DFT results

Q: What does LAK on r2SCAN geometries give for an O atom (bonded to 1 In and 2 Ga; 3.84 Å from the defect) at interstitial H (charge -1; as a hydroxyl; nearest metals Zn at 2.2 Å, In at 2.4 Å, In at 2.6 Å, In at 2.8 Å and Ga at 3.3 Å) in amorphous indium gallium zinc oxide with an atomic ratio of In:Ga:Zn = 2:3:1 (remark: such values missed their lab check; a learned potential made the glass; metals trap two of the electrons, and in HSE06 such forms are almost never as stable as charge +1)?
A: The nuclear quadrupole coupling constant C_Q of ¹⁷O is 5.07 MHz.

Task: estimate the r2SCAN result for an O atom (bonded to 3 In and 1 Ga at 2.10 to 2.21 Å) (the lower in coupling of 2 such) in amorphous In-Ga-O with In:Ga = 3:1 (non-defective cell, melt-quench realization 8) (remark: such values missed their lab check; a learned potential made the glass).
Answer: nuclear quadrupole coupling constant C_Q of ¹⁷O -1.70 MHz and quadrupole asymmetry parameter η 0.47

Q: What does HSE06 on r2SCAN geometries give for an O atom (bonded to 2 Ga and 1 Zn at 1.84 to 2.00 Å) in amorphous indium gallium zinc oxide with an atomic ratio of In:Ga:Zn = 1:4:1 (non-defective cell, melt-quench realization 8) (remark: such values missed their lab check; a learned potential made the glass)?
A: The nuclear quadrupole coupling constant C_Q of ¹⁷O is 5.43 MHz.

Q: What does r2SCAN give for an O atom (bonded to 1 Ga and 2 Zn; 3.52 Å from the defect) at an O vacancy with one H 3.0 Å away (charge -1; as H on metal; the missing O was bonded to 2 Ga and 2 Zn; the metals nearest to the vacant site are Ga at 1.1 Å, Ga at 1.7 Å, Zn at 2.5 Å, Ga at 3.2 Å and Zn at 3.4 Å) in amorphous Ga-Zn-O with Ga:Zn = 2:1 (remark: such values missed their lab check; a learned potential made the glass; metals trap two of the electrons; includes a lasting rearrangement of the glass; the sign means little, as η is near 1)?
A: The nuclear quadrupole coupling constant C_Q of ¹⁷O is -2.90 MHz and the quadrupole asymmetry parameter η is 0.99.

Task: estimate the HSE06 on r2SCAN geometries result for an O atom (bonded to 1 In and 3 Zn; 3.13 Å from the defect) at interstitial H (charge -1; as H on metal; nearest metals Zn at 1.7 Å, Zn at 1.7 Å, Zn at 1.7 Å, Zn at 3.3 Å and Zn at 3.4 Å) in amorphous In-Zn-O with In:Zn = 1:5 (remark: such values missed their lab check; a learned potential made the glass; usually not the lowest form at this charge).
Answer: nuclear quadrupole coupling constant C_Q of ¹⁷O 1.80 MHz

Task: estimate the HSE06 on r2SCAN geometries result for an O atom (bonded to 2 In and 1 Ga; 3.27 Å from the defect) at an O vacancy holding two H (charge +2; as one H on metal and a hydroxyl; the missing O was bonded to 1 In and 2 Ga; nearest metals Ga at 1.8 Å, Ga at 1.9 Å, In at 2.3 Å, Ga at 3.1 Å and Ga at 3.3 Å) in amorphous In-Ga oxide (In:Ga = 1:5) (remark: such values missed their lab check; a learned potential made the glass).
Answer: nuclear quadrupole coupling constant C_Q of ¹⁷O 6.39 MHz

Task: estimate the HSE06 on r2SCAN geometries result for an O atom (bonded to 2 In, 1 Ga and 1 Zn; to 1 In, 1 Ga and 1 Zn without the defect; 3.86 Å from the defect) at an O vacancy (charge +2; the missing O was bonded to 1 In, 1 Ga and 1 Zn; nearest metals In at 2.2 Å, Ga at 2.5 Å, Zn at 2.7 Å, Zn at 2.7 Å and In at 3.5 Å) in amorphous indium gallium zinc oxide with an atomic ratio of In:Ga:Zn = 3:2:1 (remark: such values missed their lab check; a learned potential made the glass).
Answer: nuclear quadrupole coupling constant C_Q of ¹⁷O -3.94 MHz

Task: estimate the LAK on r2SCAN geometries result for an O atom (bonded to 4 In; 3.71 Å from the defect) at an O vacancy holding two H (charge +2; as one H on metal and a hydroxyl; the missing O was bonded to 1 In and 2 Ga; nearest metals Ga at 2.0 Å, Ga at 2.1 Å, In at 2.4 Å, In at 3.0 Å and Ga at 3.7 Å) in amorphous In-Ga-O with In:Ga = 2:1 (remark: such values missed their lab check; a learned potential made the glass).
Answer: nuclear quadrupole coupling constant C_Q of ¹⁷O 1.60 MHz